With SevenNet-0 (machine-learned potential), we obtain for a neutral F interstitial in Sr5Pb3F (space group Fmmm) (36-atom supercell, referenced to the pure elements) a ΔEf of -4.74 eV.
Calculations on the (010) surface of MnP-type IrSi (space group Pnma) (6.5 Å film) with HSE06 yield a calculated VBM–CBM gap of 0.00 eV.
With r2SCAN+SOC, we obtain for Br incorporated on the Se sublattice (site 2 of 2) in 4Hb-tantalum(IV) selenide (1 of 32 replaced) (remark: doubtful: it includes the strain energy of another functional's geometry) a substitution energy E_sub of -0.42 eV.
With r2SCAN+SOC, we obtain for Pb incorporated on the Ti sublattice in FeB-type titanium monoboride (Pb doping level: 12.5%) an average DOS within approximately ±0.4 eV of the Fermi level of 0.459 states/eV per atom.